Computed values

NiSi2 [Fm-3m, No. 225], H interstitial, another low-energy site, H coordinated by 1 Ni and 2 Si, 1.39 Å from the closest ideal Si lattice site by r2SCAN => d_min(H-Ni) 1.58 Å, d_min(H-Si) 1.64 Å